Calculations on $\mathrm{P_{Si}}$-$\mathrm{F_{O}}$ in low quartz (SiO$_{2}$) (charge -2, atom: F with 1 Si at 1.71 Å, part of the defect) with DFT (r2SCAN) yield a ground-state partial charge on fluorine from Bader analysis of -0.88 e.